Simulation summary

r2SCAN shifted to the HSE06 gap predicts that trigonal MgSiTeO6 (#163) has a n(E ⊥ c) at 589 nm of 1.86 and a RI at 589 nm (along c) of 1.75.